Crystal, System, Method, Remark, Pt-P separation at the saddle point for the dissociating bond [Å], net QTAIM charge on the adsorbate in the transition state [e], ZPE(TS) − ZPE(reactant state) [eV]
the reaction Pt(PF3)* → Pt* + PF3* on Si-terminated PtSi(011) (axes b < a < c) precovered with 10.1 Si per nm², 1.58 nm² cell, rev-vdW-DF2, the saddle has no imaginary mode on a rigid slab, 3.82, -1.36, -0.04